Calculated properties

zero-bias (short-circuit) wurtzite GaN(0001) capacitor with two MoO$_{2}$-terminated SrMoO$_{3}$(001) contacts, monodomain film of 8 cation layers, SrMoO$_{3}$ in the cubic perovskite structure strained to match it, abrupt interfaces
functional: RPBE on r2SCAN+rVV10 geometries
remark: not checked against measurements; a band edge is near the Fermi level in r2SCAN+rVV10, so carriers may spill into the film
E$_{z}$ in the film (+z along the out-of-plane polarization): -6.2 MV/cm

rutile O$_{2}$Sn (space group P4$_{2}$/mnm, tetragonal), $\mathrm{V_{Sn}}$, total magnetic moment 1 μB for q = -3 and 0 μB for q = -4
functional: DD-r2SCAN
remark: an unsure charge correction; the carrier changes its orbital on the way; such barriers missed their lab check, and real ones can be far lower
classical e⁻ capture barrier (CCD curve crossing, q$_{initial}$ = -3): 0.06 eV
nonradiative electron capture barrier in the Marcus approximation, charge state -3 before capture: 0.05 eV
Marcus activation energy for hole capture by the defect in charge state -4: 0.61 eV

hexagonal La$_{2}$O$_{3}$, $\mathrm{Zr_{La}}$–$\mathrm{V_{O}}$ complex, charge 0, spin 1/2, on the O site with 4 La at a mean 2.39 Å, about Cs symmetry, nucleus: La with 6 O at 2.37 to 2.78 Å, 3.51 Å from the atom with the most spin, mean of 2 alike
functional: PBEsol on HSE06 geometries
remark: hardly checked against measurements for such a metal; this charge is never the stable one; the orbital term is left out, and may be large; the isotropic part lacks core polarization
¹³⁹La isotropic hyperfine coupling constant: 9.13 MHz
anisotropic ¹³⁹La hyperfine coupling constant b (A∥ = a + 2b): -4.26 MHz

P42/nmc tetragonal HfO$_{2}$, Tm on 6.25% of cation sites, compensating O vacancies on 1.56% of O sites, cell and ions relaxed to zero stress, single Hf$_{30}$Tm$_{2}$O$_{63}$ SQS cell
functional: DFT-r2SCAN
remark: not checked against measurements; the tetragonal cell has distorted in this method
smallest of the three pseudocubic lattice parameters: 5.078 Å
intermediate pseudocubic lattice constant: 5.099 Å
length of the longest pseudocubic cell edge: 5.184 Å

4H-SiC (space group P63mc), Re on Si's site, 4H polytype, charge +2, spin 1/2, on the quasi-cubic site of Si, about C1 symmetry, nucleus: C with 3 Si at 1.92 to 1.96 Å and 1 Re at 1.95 Å, 1.95 Å from the atom with the most spin
functional: r2SCAN on HSE06 geometries
remark: in a test radical the isotropic part was over 25% off the all-electron value
A$_{iso}$(¹³C): -11.7 MHz
b(¹³C) (where A∥ = a + 2b): 3.51 MHz

a-Si:H with 10 at.% H (H$_{12}$Si$_{108}$ model), reaction Si-H + CH3OH → Si-OCH3 + H2 of one molecule with one Si-H bond, at one representative 1.5 Å bond, attacked Si with bond lengths Si–H 1.50 Å and Si–Si 2.33, 2.35 and 2.48 Å, leaving H bonded to 1 Si
functional: r2SCAN on r2SCAN+rVV10 geometries
remark: barely checked against measurements; a learned potential made the glass; other bonds change too; some cells of the glass have a lower form; probably about 0.2 eV too low, to judge by coupled cluster on molecules; the highest of 2 saddles
reaction barrier measured from the free molecule and the empty glass: 2.56 eV

gaseous InMe(NH2), name: amido(methyl)indium
functional: binary-encounter-Bethe (BEB) theory on G0W0 levels//ωB97X-D3(BJ)
remark: not checked against measurements
total electron ionization cross section at 8 eV: 0.0904 Å²
total electron ionization cross section at 10 eV: 0.553 Å²
total electron ionization cross section at 12 eV: 1.32 Å²
total electron ionization cross section at 15 eV: 2.58 Å²
total electron ionization cross section at 20 eV: 4.90 Å²
total electron ionization cross section at 30 eV: 8.02 Å²

amorphous InZnO_x (In/Zn = 1/3), Zn atom (bonded to 4 O; 3.49 Å from the defect) at an O vacancy holding one H (charge +1; as H on metal; the missing O was bonded to 4 Zn; nearest metals Zn at 1.9 Å, Zn at 2.0 Å, Zn at 2.1 Å, Zn at 2.7 Å and Zn at 3.4 Å)
functional: DFT-r2SCAN
remark: not checked against measurements; a learned potential made the glass; without the cell's charged background, about 0.2 eV higher per unit of positive charge; with the core hole its sign may differ
Zn 1s BE shift (initial state only) vs. mean Zn BE of the defect-free film: 0.21 eV
initial-state contribution to the Zn 1s binding energy shift, referenced to the same atom with no defect present: 0.14 eV

tetragonal (P42/nmc) HfO$_{2}$ co-doped with Al on 6.25% and Gd on 6.25% of the cation sites, with compensating vacancies on 3.12% of the O sites, cell and ions relaxed to zero stress, single Hf$_{28}$Al$_{2}$Gd$_{2}$O$_{62}$ SQS cell
functional: HSE06 on r2SCAN+rVV10 geometries
remark: the same calculation in r2SCAN+rVV10 missed its lab check; the polar phase is strongly distorted; the tetragonal cell is distorted, and is tetragonal only on average
relative energy with respect to the ferroelectric Pca2_1 phase: -45.9 meV per formula unit

rocksalt MgO, $\mathrm{Pt_{Mg}}$, total magnetic moment 1 μB for q = -1 and 0 μB for q = -2
functional: DD-r2SCAN
remark: such values missed their lab check
lattice relaxation energy in charge state -1, starting from the relaxed structure of charge state -2: 2.51 eV
lattice relaxation energy in charge state -2, starting from the relaxed structure of charge state -1: 2.23 eV

wurtzite GaN (space group P6$_{3}$mc, hexagonal), $\mathrm{B_{Ga}}$–$\mathrm{Be_{Ga}}$ complex, most favourable atomic arrangement for each defect charge
functional: DFT-r2SCAN
remark: not checked against measurements
relaxation volume of the defect with charge 0: -16.0 Å^3
dE_f/dε for biaxial strain in the (001) plane, tension positive, q = 0: 370 meV/%
lowest slope of formation energy vs. tensile strain among defect orientations, uniaxial stress along [100], charge 0: 123 meV/%
strain sensitivity of the defect formation energy under [100] uniaxial tensile stress, signed maximum over orientations (q = 0): 128 meV/%

Pbcn ZrO$_{2}$ (100) slab in vacuum (6 cation layers), indices referred to a 5.0 × 5.6 × 5.2 Å cell, in-plane lattice parameters optimized, as-cut areas used, clean surfaces
functional: r2SCAN+rVV10
remark: not checked against measurements; the Pbcn crystal isn't quite a minimum; the film left that phase as it relaxed, and what it became depends on the search
surface excess energy per unit area relative to the parent crystal, averaged over both sides: 1.382 J/m2
relative energy with the bulk monoclinic (P21/c) phase set to zero: 560.7 meV per cation
absolute difference in E$_{vac}$ between the top and bottom surfaces: 0.00 eV

aqueous oxidation of the Si-Si bond of SiH3-SiH3 (a cluster model of silicon) by H2O2 with HCl, 3 extra waters included explicitly, relative to the preassociated etchant at 1 M, multistep oxidation path
functional: ωB97M-V/SMD//B3LYP-D4
remark: this method missed its lab check; the vibrations don't confirm a saddle
electronic energy of the first saddle point (Si–O bond formation) measured from the separated reactants: 93.2 kJ/mol

reaction RuCp2* → Ru(cyclo[CCHCHCHCH])(Cp)* + H* on Ru(10-15) precovered with 8.9 NH per nm², 1.69 nm² surface supercell
functional: RPBE//rev-vdW-DF2
remark: the clean surface was searched harder than the layer; it binds differently on the clean surface
transition-state destabilisation relative to the clean surface, both energies referenced to the gas (positive = less stable): 2.07 eV

Bi at the Σ13 (510)[001] symmetric tilt grain boundary in bcc Mo, 1 solute atom per 0.76 nm²
functional: DFT-PBEsol
remark: only its sign in r2SCAN was checked against measurements
Rice-Wang embrittlement energy per solute atom, signed negative for embrittlers and positive for cohesion enhancers, solute at its lowest-energy site on either fracture surface: -2.62 eV

bare Ir(111), C atom (bonded to 2 H, N and C; one of 4 alike) of intact adsorbed Hf(NEtMe)4, coverage 0.63 per nm²
functional: r2SCAN ΔSCF on r2SCAN+rVV10 geometries
remark: not checked against measurements; a charge-transfer final state, so the main line may lie higher
core-level C 1s binding-energy shift (relative to C bonded to 2 H, N and C in gaseous Hf(NEtMe)4, after adding the adsorbate-free surface's work function): 0.24 eV
final-state (screening) part of the C 1s shift (relative to C bonded to 2 H, N and C in gaseous Hf(NEtMe)4, after adding the adsorbate-free surface's work function): -1.42 eV

amorphous In-Ga-Zn oxide (In:Ga:Zn = 1:1:2), O atom (bonded to 1 In and 2 Zn; 3.09 Å from the defect) at an O vacancy holding one H (charge -1; as H on metal; the missing O was bonded to 1 In, 1 Ga and 2 Zn; nearest metals In at 2.0 Å, Zn at 2.0 Å, Zn at 2.1 Å, Ga at 2.2 Å and Zn at 3.4 Å)
functional: HSE06 on r2SCAN geometries
remark: such values missed their lab check; a learned potential made the glass; metals trap two of the electrons, and in HSE06 such forms are almost never as stable as charge +1
C_Q (e²qQ/h) of ¹⁷O: 3.82 MHz

gaseous HfF4(PH3), name: tetrafluoro(phosphine)hafnium
functional: binary-encounter-Bethe (BEB) theory on G0W0 levels//ωB97X-D3(BJ)
remark: not checked against measurements
total electron ionization cross section at 12 eV: 0.00605 Å²
total electron ionization cross section at 15 eV: 0.339 Å²
total electron ionization cross section at 20 eV: 2.75 Å²
total electron ionization cross section at 30 eV: 6.74 Å²
total electron ionization cross section at 50 eV: 10.6 Å²
total electron ionization cross section at 70 eV: 12.1 Å²

Ga at an Ru site in a-Ru$_{37}$Ta$_{37}$N$_{26}$, mean value over the sites sampled
functional: PBEsol on r2SCAN geometries
remark: not checked against measurements; a learned potential made the glass; some hops differ from the host atom's; only 1 site gave a value; sites were chosen for an easy hop of the host's atom
impurity–vacancy binding energy with a neighboring V_Ru (positive values mean attraction): -0.48 eV

zincblende AsB, $\mathrm{Sn_{B}}$, most favourable atomic arrangement for each defect charge
functional: DD-r2SCAN
remark: not checked against measurements
relaxation volume for q = +1, E$_{F}$ at the VBM: 24.7 Å^3
relaxation volume (charge state +1, electron reservoir at the CBM): 23.7 Å^3
slope of defect formation energy vs. (001) biaxial tensile strain, charge state +1, Fermi level at VBM: -344 meV/%
∂E$_{form}$/∂ε for [110] uniaxial loading with free lateral relaxation, tensile strain positive, charge +1, Fermi energy at the VBM: -169 meV/%

SiH$_{3}$ adsorbed on the I-precovered (5.6 nm⁻²), Si-terminated (112) surface of tetragonal MoSi$_{2}$, 1.24 nm² surface supercell
functional: r2SCAN+rVV10//rev-vdW-DF2
remark: the same calculation in rev-vdW-DF2 missed its lab check on clean surfaces; the surface itself rearranges; the search may have missed a lower arrangement of the layer
formation energy w.r.t. SiH$_{4}$(g) + H$_{2}$(g): -0.14 eV
E$_{ads}$ − E$_{ads}$(clean surface), positive if weaker: 0.71 eV

aqueous HF etching of the Si–Si bond in SiH$_{2}$(NH$_{2}$)-SiH$_{3}$, a cluster model of Si-rich nitride, extra explicit waters: 3, etchant: 1 M, mechanism: associative
functional: ωB97M-V/SMD//B3LYP-D4
remark: this method missed its lab check; probably overstates the barrier, as another protonated group would leave first
activation free energy at 25 °C (largest rise from the reactants or any earlier minimum): 84.8 kJ/mol
common logarithm of the transition-state theory (TST) rate per bond per second in 1 molar etchant at 25 °C: -2.1
decimal logarithm of the second-order Eyring rate coefficient per bond in dm³ mol⁻¹ s⁻¹ at 25 °C and infinite dilution: 5.4

TMSCl on clean TaC(100), adsorbed as the whole molecule, 0.78 per square nanometre
functional: r2SCAN+rVV10
remark: this method missed its lab check; at best metastable, as a reacted form is lower in r2SCAN+rVV10
E$_{ads}$ (negative for stable adsorption): -0.78 eV

diffusion of the interstitial N along the coincidence interface of tetragonal MoSi2(110) with two sheets of graphene, matched at 4:13 surface cells, rotated by 13.9°, graphene strained by 2.1% and 1.8%
functional: r2SCAN+rVV10
remark: the same calculation in r2SCAN missed its lab check; an idealized interface
energy of the defect at the boundary minus that of the same defect in bulk MoSi$_{2}$: -4.47 eV

Si self-diffusion along the Σ3 (111)[1-10] symmetric tilt grain boundary in diamond-cubic Si, defect charge 0
functional: DFT-PBEsol
remark: not checked against measurements; a filled level lies in the conduction band, so the defect's own charge may not be the cell's; not relaxed in its magnetic state
activation energy in the easiest direction minus the bulk value: -0.55 eV

hydroxylated monoclinic HfO2(001), with 7.6 bridging OH per nm², then modified (OH replaced by F: 0.9 per nm²), recoil ejection of HfF from the surface, whole HfF group kicked away from the surface along its normal, ligands shared with neighbours included, 5 Hf-O and 1 F-Hf surface bonds, Hf 1.75 Å below the topmost atom, 1.06 nm² slab cell at 0 K
functional: r2SCAN+rVV10 on r2SCAN geometries
remark: not checked against measurements
single-point removal energy of neutral HfF with no geometry optimization: 20.94 eV

a single Ru adatom on Cu(100) with Co in a quarter of its top layer
functional: RPBE
remark: not checked against measurements; the added element's arrangement is assumed
E$_{a}$ for exchange with a surface atom: 0.562 eV

Al$_{2}$O$_{3}$ (amorphous, bare surface), surface Al atom (bonded to 3 O, and to F of the adsorbate; 0.2 Å below the adsorbate-free surface's top heavy atom) beside intact adsorbed WF6, adsorbate coverage of 0.90 per nm²
functional: HSE06 ΔSCF on r2SCAN+rVV10 geometries
remark: its lab check passed, but had no case like this; one small patch, and a learned potential made the glass; partly dissociated, with a bond stretched by over 18%; at best metastable, as a reacted form is lower
Al 2p3/2 core-level shift with respect to the substrate line: 0.48 eV

initially bare Al(111), then modified (added Br: 7.3 per nm²), recoil ejection of AlBr2 from the surface, kick along the outward normal to the group AlBr2 as a whole, which has 2 Al-Br bonds to the surface and whose Al lies 1.27 Å below the highest atom, 0.83 nm² cell at 0 K, one trajectory after a recoil of 3.434 eV, the departing fragment being the kicked atoms with any ligands that hung on them, less any that have broken away
functional: r2SCAN molecular dynamics
normal kinetic energy of the departing fragment at 31.23 fs: 2.70 eV
normal kinetic energy of the departing fragment at 62.4 fs: 1.61 eV
normal kinetic energy of the departing fragment at 113.05 fs: 0.41 eV

diamond (C), $\mathrm{O_{C}}$–$\mathrm{S_{C}}$ complex, charge +1, Cs symmetry, atom: the defect's O, with 2 C as neighbours
functional: DFT-r2SCAN
on-site force constant along the stiffest axis (all other atoms fixed): 50.9 eV/Å²
second-largest eigenvalue of the single-atom Hessian (all other atoms frozen): 31.9 eV/Å²
self-force constant along the softest principal axis with the rest of the lattice frozen: 17.9 eV/Å²

solid Ir(C5Me5)(cod), molecular solid, space group: P21/c, formula units per primitive cell: 4, packing: hypothetical, from the Co analog
functional: r2SCAN-D4//rev-vdW-DF2
remark: the same calculation in rev-vdW-DF2 missed its lab check on differences between like compounds; melting and decomposition are ignored; this method overstates metal-organics' vapor pressures, on average over tenfold
log₁₀(P$_{sat}$/Pa) at 25 °C: -0.6
log₁₀(P$_{sat}$/Pa) at 75 °C: 1.9
log₁₀(P$_{sat}$/Pa) at 125 °C: 3.7
log₁₀(P$_{sat}$/Pa) at 175 °C: 5.1
temperature at which the vapour pressure of the solid reaches 1 Torr: 355 K

rutile TiO2 (space group P42/mnm), Ga on Ti's site next to a vacancy of O, charge +1, atom: O with 1 Ga at 1.89 Å and 2 Ti at 1.90 to 2.05 Å, 1.9 Å from the defect
functional: HSE06 ΔSCF on r2SCAN geometries
remark: such values missed their lab check
O 1s core-level shift relative to the perfect crystal: 0.28 eV